With rev-vdW-DF2, we obtain for Sb3 cluster on freestanding monolayer MoS$_{2}$ with one in 16 top S atoms missing (lowest form found, unreacted with the surface) (remark: the same calculation in r2SCAN+rVV10 missed its lab check; each separated part has a vacancy of its own; a cluster changed between flat and heaped in this method; the flat form isn't level) an energy gain per atom on clustering of isolated adatoms (positive if clustering is favorable) of -0.79 eV and an energy to remove one atom from the cluster as an isolated adatom of -0.63 eV.

Calculations on Rh2/Ru(0001) (lowest form found, unreacted with the surface) with r²SCAN+rVV10 (remark: this method missed its lab check) yield an energy gain per atom on clustering of isolated adatoms (positive if clustering is favorable) of 0.15 eV, an energy to remove one atom from the cluster as an isolated adatom of 0.29 eV, a ΔE per atom relative to bulk metal of 0.73 eV and a binding energy per atom relative to free atoms (positive = bound) of 5.05 eV.

Calculations on Rh_4 on the (101) surface of α-cristobalite SiO$_{2}$ bearing 4.9 Cl atoms per nm² (lowest form found, unreacted with the surface) with r²SCAN+rVV10 (remark: this method missed its lab check; rests on an intact structure that is metastable against reacting with the surface) yield an energy gain per atom on clustering of isolated adatoms (positive if clustering is favorable) of 1.38 eV, an energy to remove one atom from the cluster as an isolated adatom of 2.95 eV, a ΔE per atom relative to bulk metal of 2.96 eV, a binding energy per atom relative to free atoms (positive = bound) of 2.82 eV and an E$_{frag}$ (2 + 2 atoms, fragments adsorbed) of 3.61 eV.

With RPBE, we obtain for a 2-atom nickel nucleus on the clean distorted cubic TaN(100) surface (lowest form found, unreacted with the surface) (remark: the same calculation in r2SCAN+rVV10 missed its lab check; a soft, vacancy-free slab, unlike the real crystal) an energy gain per atom on clustering of isolated adatoms (positive if clustering is favorable) of 0.31 eV, an energy to remove one atom from the cluster as an isolated adatom of 0.63 eV, a ΔE per atom relative to bulk metal of 1.09 eV and a binding energy per atom relative to free atoms (positive = bound) of 3.05 eV.

With r²SCAN+rVV10, we obtain for a supported Ru_3 cluster on (2×1) Si(100) with a non-alternating OH/H termination (one of each per dimer, OH on one side of the row only) (lowest form found, including any reaction with the surface) (remark: this method missed its lab check; an atom lies within the surface; it reacts with the surface, and a lower structure may well be missing) an energy gain per atom on clustering of isolated adatoms (positive if clustering is favorable) of 0.40 eV, a ΔE per atom relative to bulk metal of 1.25 eV and a binding energy per atom relative to free atoms (positive = bound) of 5.42 eV.

With HSE06+D3(BJ)//r²SCAN+rVV10, we obtain for a supported Co_4 cluster on bare GaN(10-10) (lowest form found, unreacted with the surface) (remark: the same calculation in r2SCAN+rVV10 missed its lab check; the program warned about an electronic state; the flat form isn't level) an energy gain per atom on clustering of isolated adatoms (positive if clustering is favorable) of 0.33 eV, a binding energy per atom relative to free atoms (positive = bound) of 2.71 eV and an E$_{frag}$ (2 + 2 atoms, fragments adsorbed) of 1.23 eV.

Calculations on a 2-atom Ta cluster on bare TiN(100) (lowest form found, unreacted with the surface) with r²SCAN+rVV10 (remark: this method missed its lab check; the program warned about an electronic state) yield an energy gain per atom on clustering of isolated adatoms (positive if clustering is favorable) of 1.25 eV, an energy to remove one atom from the cluster as an isolated adatom of 2.49 eV, a ΔE per atom relative to bulk metal of 2.88 eV and a binding energy per atom relative to free atoms (positive = bound) of 5.42 eV.

With rev-vdW-DF2, we obtain for a cluster of 2 Sn atoms on the bare (0001) surface of α-Al$_{2}$O$_{3}$ (lowest form found, unreacted with the surface) (remark: the same calculation in r2SCAN+rVV10 missed its lab check) an energy gain per atom on clustering of isolated adatoms (positive if clustering is favorable) of 0.48 eV and an energy to remove one atom from the cluster as an isolated adatom of 0.97 eV.

With r²SCAN+rVV10, we obtain for Ta_2 on single-layer WSe$_{2}$ (lowest form found, unreacted with the surface) (remark: this method missed its lab check; rests on an intact structure that is metastable against reacting with the surface; the flat form isn't level) an energy gain per atom on clustering of isolated adatoms (positive if clustering is favorable) of 1.25 eV, an energy to remove one atom from the cluster as an isolated adatom of 2.51 eV, a ΔE per atom relative to bulk metal of 5.07 eV and a binding energy per atom relative to free atoms (positive = bound) of 3.24 eV.

Calculations on Au_2 on graphene (lowest form found, unreacted with the surface) with PBEsol (remark: the same calculation in r2SCAN+rVV10 missed its lab check) yield an energy gain per atom on clustering of isolated adatoms (positive if clustering is favorable) of 1.33 eV, an energy to remove one atom from the cluster as an isolated adatom of 2.67 eV, a ΔE per atom relative to bulk metal of 1.99 eV and a binding energy per atom relative to free atoms (positive = bound) of 1.74 eV.

With r²SCAN+rVV10, we obtain for a supported Al_2 cluster on bare GaAs(110) (lowest form found, unreacted with the surface) (remark: this method missed its lab check; the flat form isn't level) an energy gain per atom on clustering of isolated adatoms (positive if clustering is favorable) of 0.28 eV, an energy to remove one atom from the cluster as an isolated adatom of 0.57 eV, a ΔE per atom relative to bulk metal of 1.15 eV and a binding energy per atom relative to free atoms (positive = bound) of 2.59 eV.

Calculations on Ag3/Cu(111) (lowest form found, unreacted with the surface) with r²SCAN+rVV10 (remark: this method missed its lab check) yield an energy gain per atom on clustering of isolated adatoms (positive if clustering is favorable) of 0.10 eV, an energy to remove one atom from the cluster as an isolated adatom of 0.18 eV, a ΔE per atom relative to bulk metal of 0.35 eV and a binding energy per atom relative to free atoms (positive = bound) of 2.82 eV.

Calculations on a supported cluster of 4 copper atoms on bare β-Mo$_{2}$N(001) (lowest form found, unreacted with the surface) with RPBE (remark: the same calculation in r2SCAN+rVV10 missed its lab check) yield an energy gain per atom on clustering of isolated adatoms (positive if clustering is favorable) of 0.07 eV, an energy to remove one atom from the cluster as an isolated adatom of 0.27 eV, a ΔE per atom relative to bulk metal of 0.34 eV and a binding energy per atom relative to free atoms (positive = bound) of 2.70 eV.

Calculations on a 2-atom Cu cluster on Rh(111) (lowest form found, unreacted with the surface) with r²SCAN+rVV10 (remark: this method missed its lab check; the slab's magnetism may be an artefact) yield an energy gain per atom on clustering of isolated adatoms (positive if clustering is favorable) of 0.14 eV, an energy to remove one atom from the cluster as an isolated adatom of 0.27 eV, a ΔE per atom relative to bulk metal of 0.55 eV and a binding energy per atom relative to free atoms (positive = bound) of 3.58 eV.

Calculations on a 4-atom Ru cluster on the β-Si$_{3}$N$_{4}$(10-10) surface terminated by 4.5 NH$_{2}$ and 4.5 NH per nm² (lowest form found, unreacted with the surface) with PBEsol (remark: the same calculation in r2SCAN+rVV10 missed its lab check; may include a change of the surface itself; rests on an intact structure that is metastable against reacting with the surface) yield an energy gain per atom on clustering of isolated adatoms (positive if clustering is favorable) of 1.68 eV and an energy to remove one atom from the cluster as an isolated adatom of 3.51 eV.

Calculations on a 5-atom Mo cluster on monolayer h-BN (lowest form found, unreacted with the surface) with r²SCAN+rVV10 (remark: this method missed its lab check) yield an energy gain per atom on clustering of isolated adatoms (positive if clustering is favorable) of 2.31 eV, an energy to remove one atom from the cluster as an isolated adatom of 3.30 eV, a ΔE per atom relative to bulk metal of 3.43 eV, a binding energy per atom relative to free atoms (positive = bound) of 2.56 eV and an E$_{frag}$ (3 + 2 atoms, fragments adsorbed) of 3.94 eV.